Simulation summary

* amorphous MoO3 surface bearing 4.1 OH groups per square nanometer, a model of the native oxide on Mo metal, H2O adsorbed on a full inhibitor layer of butylphosphonic acid (bound by BuPO3H2 + OH* → PC4H10O3* + H2O; 3.4 per nm²), 1.46 nm² periodic slab model: optB88-vdW//r2SCAN+rVV10 (remark: r2SCAN+rVV10 missed its lab check on layers' densities and losses; one patch of a glass that a learned potential made) non-dissociative adsorption energy (negative if bound) -0.48 eV
* hydroxylated m-ZrO2(-111) with 4.5 × 10¹⁴ bridging OH/cm², reaction Ru(acac)2(CO)2 → RuC12H14O6* (in which its C bonds to the surface's O; Ru(acac)2(CO)2 = bis(acetylacetonato)dicarbonylruthenium), supercell area 1.33 nm², p_gas = 10 Pa: transition-state theory on r2SCAN+rVV10 (remark: this method missed its lab check on sticking probabilities; crowded by its periodic images; includes a rearrangement of the surface; the adsorbed molecule has a nearly broken bond; the saddle may be that of another motion; with estimated vibrations) log₁₀ of the Arrhenius prefactor for the surface reaction starting from the adsorbed state, in s⁻¹, at 250 °C 14.0, common logarithm of the forward reaction rate coefficient (per second, from the adsorbed state) at 250 °C -12.2
* Ge(100) (2×1) reconstructed surface with every dimer atom capped by one H, reaction Ge-H* + MoCl5 → Ge-MoCl4* + HCl, 1.28 nm² periodic slab model: rev-vdW-DF2//r2SCAN+rVV10 (remark: not checked against measurements) energy change of reaction from isolated reactants to adsorbed products -0.71 eV, reaction energy including product desorption, relative to the separated reactants -0.51 eV, desorption energy of the gaseous by-product 0.20 eV
* bare Cu(111), reaction SiMe2Cl2 → SiMe2Cl* + Cl* (SiMe2Cl2 = dichlorodimethylsilane), 0.88 nm² cell: r2SCAN+rVV10 Si–Cl separation at the saddle point for the bond that breaks 2.20 Å, lower limit of the transition-state imaginary frequency 166 1/cm
* OH-terminated disordered RuO2 layer on Ru(0001) at 3.8 OH/nm², modelling native ruthenium oxide, HfCl4 adsorbed on a full inhibitor layer of pyridine (bound by pyridine → pyridine*; 1.9 per nm²), 1.57 nm² periodic slab model: rev-vdW-DF2//r2SCAN+rVV10 (remark: not checked against measurements; its electronic state is in doubt; one patch of a glass that a learned potential made; the reference layer relaxed to a lower form) non-dissociative adsorption energy (negative if bound) -2.50 eV
* clean tungsten (110) surface, reaction WF6 → WF5* + F* at a full inhibitor layer of acetylacetone (enol) (bound by Hacac → C5H7O2* + ½ H2; 2.7 per nm²), less one molecule per cell,, supercell area 1.48 nm², p_gas = 10 Pa: transition-state theory on optB88-vdW//r2SCAN+rVV10 (remark: not checked against measurements; an unconfirmed saddle; with estimated vibrations) log10(r_net / s⁻¹) per site at 250 °C, competing reactions neglected 4.1, log10(r_net / s⁻¹) per site at 400 °C, competing reactions neglected 4.1, log10(r_net / s⁻¹) per site at 550 °C, competing reactions neglected 4.0
* clean molybdenum (110) surface, (cyclopentadienyl)indium adsorbed on a full inhibitor layer of (dimethylamino)trimethylsilane (bound by SiMe3(NMe2) → SiC5H14N* + ½ H2; 2.0 per nm²), 1.54 nm² periodic slab model: r2SCAN+rVV10 (remark: not checked against measurements; it binds more strongly between the inhibitors) non-dissociative adsorption energy (negative if bound) -0.42 eV
* clean platinum (111) surface, H2O adsorbed on a full inhibitor layer of trimethoxy(propyl)silane (bound by Si(nPr)(OMe)3 → SiC6H15O3* + ½ H2; 1.8 per nm²), 1.67 nm² periodic slab model: transition-state theory on rev-vdW-DF2//r2SCAN+rVV10 (remark: r2SCAN+rVV10 missed its lab check on layers' densities and losses) Arrhenius activation energy of molecular desorption at 250 °C 0.36 eV, log10 of the rate coefficient for molecular desorption in s⁻¹ at 150 °C 11.4, log10 of the rate coefficient for molecular desorption in s⁻¹ at 250 °C 12.2, log10 of the rate coefficient for molecular desorption in s⁻¹ at 350 °C 12.7, log10 of the rate coefficient for molecular desorption in s⁻¹ at 450 °C 13.1
* wurtzite CoO(0001) with 5.7 bridging OH per nm² (a model of cobalt's native oxide), reaction HfCl4 → HfCl3* + Cl* at a full inhibitor layer of (dimethylamino)trimethylsilane (bound by SiMe3(NMe2) + H* → SiC3H9* + C2H7N; 2.8 per nm²), less one molecule per cell,, 1.40 nm² cell: r2SCAN+rVV10 Bader charge of the reacting Co atom at the transition state 1.23 e, Bader charge of the reacting O atom at the transition state -1.28 e, Bader charge of the reacting Hf atom at the transition state 2.56 e, Bader charge of the reacting Cl atom at the transition state -0.70 e
* bare WC(0001), ending in W, (cyclopentadienyl)tris(dimethylamido)hafnium adsorbed, 0.88 nm² cell: rev-vdW-DF2//r2SCAN+rVV10 (remark: not checked against measurements) non-dissociative adsorption energy (negative if bound) -3.16 eV
* amorphous SiO2 surface with an OH density of 4.1 nm⁻², reaction O-H* + RuO4 → O-RuO3(OH)* at a full inhibitor layer of (dimethylamino)dimethyl(octyl)silane (bound by SiMe2(nOct)(NMe2) + H* → SiC10H23* + C2H7N; 2.8 per nm²), less one molecule per cell,, 1.45 nm² periodic slab model: HSE06-D3(BJ)//r2SCAN+rVV10 (remark: not checked against measurements; its electronic state is in doubt; one patch of a glass that a learned potential made; the reference layer relaxed to a lower form; the slab has a lower form) energy change of reaction from isolated reactants to adsorbed products 0.89 eV
* H/Ru(0001) (θ = 1 ML, fcc hollows), reaction Hf(NEtMe)4 → Hf(NEtMe)3* + NEtMe* (Hf(NEtMe)4 = tetrakis(ethylmethylamido)hafnium), 1.01 nm² periodic slab model: r2SCAN+rVV10 (remark: crowded by its periodic images) Bader charge of the reacting Ru atom at the transition state 0.41 e, Bader charge of the reacting Hf atom at the transition state 2.35 e, Bader charge of the reacting N atom at the transition state -1.00 e